Simulation summary

ordered HgS0.5Se0.5 in Pmmn, No. 59 | HSE06 | calculated band gap 0.00 eV
SrSn3Ti4O12 in Amm2, No. 38, [010] axis strained uniaxially by -1.5% | M06-SX | calculated band gap 2.84 eV